orthorhombic EuF3 was studied in DFT-HSE06 (remark: doubtful), where its theoretical widest gap near the Fermi level equals 4.998 eV.

monoclinic In3GaAl2As6 [Pm] was studied in DFT-HSE06, where its theoretical widest gap near the Fermi level equals 1.164 eV and its theoretical gap between filled and empty levels equals 1.164 eV.

Within DFT-HSE06, Si substituting for Se in 2H-WSe2 [P63/mmc] (1 in 16) is found to have a theoretical widest gap near the Fermi level of 0.559 eV and a theoretical gap between filled and empty levels of 0.559 eV. In experiments on undoped WSe2 (P63/mmc), the band gap is 1.2 eV (indirect).

Ca substituting for La (4-fold site) in La3NbO7 [Cmcm] (16.7% Ca) was studied in r2SCAN+D3(BJ), where its theoretical widest gap near the Fermi level equals 3.214 eV and its theoretical gap between filled and empty levels equals 0.000 eV. As measured, undoped La3NbO7 (phase not stated) has a band gap of 3.9 eV (powder).